Simulation summary

a regular near-interface Si-Si bond in SiO₂/Si(001) after N addition (model 2) (Si side of interface 1, d = 1.9 Å) was studied in HSE06 (remark: one site in one model; this method missed its lab check), where its isotropic part of the 29Si hyperfine tensor at the atom with the largest spin, charge state 0 equals -354.6 MHz. a silicon vacancy (V_Si) in the vicinity of the Si(001)-Si₂N₂O interface (depth 7.8 Å in Si (interface 1), site coordinated by 4 Si) was studied in HSE06 (remark: one site in one model; this method missed its lab check), where its isotropic part of the 29Si hyperfine tensor at the atom with the largest spin, charge state -1 equals -282.5 MHz. Within HSE06, a Ge vacancy near the interface of pseudomorphic Si on Si0.75Ge0.25(001) (depth 2.1 Å in Si₀.₇₅Ge₀.₂₅ from interface 1, 4 Si nearest neighbours) (remark: one site in one model; this method missed its lab check) is found to have an isotropic part of the 29Si hyperfine tensor at the atom with the largest spin, charge state -1 of -359.7 MHz. Within HSE06, a germanium vacancy close to the interface between SiO₂ and Si₀.₇₅Ge₀.₂₅(110) strained to the Si lattice constant (depth 2.6 Å in Si₀.₇₅Ge₀.₂₅ from interface 2, 4 Si nearest neighbours) (remark: one site in one model; this method missed its lab check) is found to have an isotropic part of the 29Si hyperfine tensor at the atom with the largest spin, charge state -1 of -400.6 MHz. Within HSE06, near-interface S_C in SiO₂/4H-SiC (polar faces) (within the 4H-SiC layer, 1.2 Å from its Si-polar (0001) face adjoining SiO₂ at interface 1, site bonded to 4 Si) (remark: one site in one model; this method missed its lab check) is found to have an isotropic part of the 29Si hyperfine tensor at the atom with the largest spin, charge state +1 of -306.3 MHz. a Si vacancy with added 2 H near the interface of Si3N4 on Si(001) (1.2 Å into the Si from interface 1) was studied in HSE06 (remark: one site in one model; this method missed its lab check), where its isotropic part of the 29Si hyperfine tensor at the atom with the largest spin, charge state +1 equals -115.4 MHz. Within HSE06, H_i in the interfacial region of HfSiO₄ on Si(001) (0.1 Å into the amorphous HfSiO4 from interface 2, the lower (001) face of Si against HfSiO4, bonded to 2 Si at charge +1, bonded to 1 Si at charge -1) (remark: one site in one model; this method missed its lab check) is found to have an isotropic part of the 29Si hyperfine tensor at the atom with the largest spin, charge state 0 of -239.4 MHz. H_i near the interfaces of Hf₀.₅Zr₀.₅O₂ with a SiO₂ interlayer on Si(001) (within the amorphous SiO₂ layer, 1.3 Å from its boundary with the upper (001) face of Si (interface 1), q = +1: bound to 1 Si, q = -1: bound to 1 Si) was studied in HSE06 (remark: one site in one model; its rebonding leaves an atom further out short of a bond; this method missed its lab check), where its isotropic part of the 29Si hyperfine tensor at the atom with the largest spin, charge state 0 equals -226.1 MHz.